Within DD-r2SCANH with spin-orbit coupling, YNbO3 in Pca21 is found to have a DD-r²SCANH direct–fundamental gap difference Eg,dir − Eg of 0.02 eV. Measurements on ThS (Fm-3m) find a bulk modulus of 145 GPa (powder, isothermal, static compression). Within r2SCAN, ThS in P63/mmc is found to have a bulk elastic modulus of 105 GPa. Within r2SCAN, Ni2Be2P in P3m1 is found to have an electron-phonon resistivity at 300 K of 8.5 μΩ cm. As measured, BiTaO4 (phase not stated) has a static permittivity of 43.5 (ceramic, at microwave frequency). Within r2SCANh, BiTaO4 in Pnna is found to have a static εr of 53.7. Within r2SCAN, CdInPS in Pmn21 is found to have a bulk elastic modulus of 63 GPa. Within HSE06, KCuHgSiTe4 in P31 is found to have a calculated band gap Eg of 1.18 eV. ordered Sn0.5Ge0.5Te in R3m was studied in r2SCAN+rVV10, where its mass per unit volume equals 6.28 g/cm3, its energy relative to competing phases equals 28 meV per atom and its cohesive energy Ec equals 3.28 eV atom⁻¹. Within optB86b-vdW, PdPb3Bi2 in I4/mcm is found to have a calculated band gap Eg of 0.00 eV. Within r2SCAN+rVV10, Ta2Ir2InSb in P-4m2 (temperature: 300) is found to have a κL,c(300 K) from DFT (r2SCAN) + phonon BTE of 16.28 W/mK. Cu2SiTe3 in Cmc21 (temperature: 300) was studied in derived from AMSET without the carriers' screening of phonons (r2SCAN's bands fitted to HSE06's, with spin-orbit coupling), and from the phonons' Boltzmann equation (r2SCAN), where its dimensionless figure of merit at 900 K, optimized over hole concentration, with the phonon thermal conductivity scaled from 300 K equals 1.17. Within DD-RSH-CAM with spin-orbit coupling, NH4In8(PH4)I10 in P1 is found to have a calculated band gap Eg of 2.16 eV. Within anisotropic Eliashberg theory in r2SCAN, CaNiBN in P4/nmm (spin-orbit: if heavy) is found to have an anisotropic Eliashberg Tc (r2SCAN, with any spin-orbit correction) of 0.7 K. Within r2SCAN+U, LiCu3Ti2O6 in C2/m is found to have an average volume per atom of 11.1 Å3/atom. Ti2W in P-3m1 was studied in r2SCAN, where its E_form equals 0.01 eV atom⁻¹. ordered GaSb0.5As0.5 in Pmn21 was studied in G₀W₀@r2SCAN (with r2SCAN's spin-orbit coupling added), where its minimum vertical band gap from one-shot GW with spin-orbit coupling equals 0.43 eV and its calculated difference between the direct and fundamental band gaps (G0W0+SOC) equals 0.00 eV. Within r2SCAN, La3YGa4O12 in R3c is found to have a high-frequency dielectric constant ε∞ of 4.54, a lowest Γ-point optical vibrational wavenumber of 57 cm⁻¹, a highest Γ-point phonon frequency including LO–TO splitting of 716 cm⁻¹ and an average frequency of the IR-active modes of 150 cm⁻¹.